DFT results

Crystal; System; Functional; Remark; min. O-Hf bond distance [Å]; Largest bond length d(O–Hf) [Å]; Surface–adsorbate O–In bond length [Å]
non-crystalline HfO2 carrying 6.7 OH per nm² of surface; "surface O atom (bonded to 3 Hf, and to In of the adsorbate; 2.5 Å below the adsorbate-free surface's top heavy atom) beside intact adsorbed InMe3, coverage 0.84 × 10¹⁴ cm⁻²"; r2SCAN+rVV10; one small patch, and a learned potential made the glass; 2.17; 2.31; 2.35